compound; space group; system; theory; calculated energy gap [eV]
(010) Ta2WMoSi8 surface; Cmm2, no. 35; slab thickness = 12.0 Å; DFT (PBE); 0.00